Calculated properties

Within DD-RSH-CAM, an interstitial Ru atom in monoclinic arsenic(III) telluride is found to have a nearest-neighbour Ru–As distance, charge state +2 of 2.38 Å and a nearest-neighbour Ru–As distance, charge state 0 of 2.42 Å. Within DD-RSH-CAM, Ru on Ga's site in CuAu-ordered GaAlAs2 in P-4m2 (an ordered alloy) is found to have a nearest-neighbour Ru–As distance, charge state -2 of 2.45 Å and a displacement of Ru from the lattice site in charge state -2 of 0.01 Å.